MoRu (11-20) surface (P-6m2), 6.8 Å thick layer | PET-MAD-S 1.6 (machine-learned potential) | surface energy σ 2.90 J m-2
Se2S (C2) | rev-vdW-DF2 (remark: doubtful: it includes the strain energy of another functional's geometry) | mixing enthalpy (reference states: Se and S, both in space group P3221) 23.82 meV/atom
marcasite iron ditelluride (0 1 0) surface (Pnnm), 9.1 Å thick layer | DFT (LDA) (remark: doubtful) | surface energy σ 1.19 J m-2
W9Ge6Si10Sb2 (Cm), middle pair | rev-vdW-DF2 (remark: doubtful: it includes the strain energy of another functional's geometry) | pair interaction energy (negative = attractive) -0.196 eV
ScInAlN3 (Cm) | DFT-PBEsol | Al–neighbour distance averaged over the 5 closest atoms 2.100 Å
GePt2Si (1 0 0) surface (Pmn21), 5.4 Å thick layer | DFT-PBE | average DOS within approximately ±0.2 eV of the Fermi level 0.425 states/eV per atom
LiF (Fm-3m), S substituting for F, 1 in 16 | DFT-PBE (remark: doubtful: it includes the strain energy of another functional's geometry) | substitution energy 7.32 eV
GeSi9 (Cm) | GFN1-xTB (tight binding) | bulk modulus B 83 GPa
B2NP (11-20) surface (R3m), 8.7 Å thick layer | SevenNet-l3i5 (machine-learned potential) | surface energy σ 0.05 J m-2
Br2H8N4Zn (C2/m), neutral N_Br defect, 30-atom supercell, referenced to the pure elements | DFT (LDA) (remark: doubtful: it includes the strain energy of another functional's geometry) | defect formation energy 6.34 eV
AuCu3Mg4Sn4 (P-43m) | DFT-PBE | enthalpy of formation -0.25 eV per atom
CaMg2, (10-10) film, thickness ~11 Å, Y replacing the outermost Ca atoms | DFT-PBEsol | electron work function 3.40 eV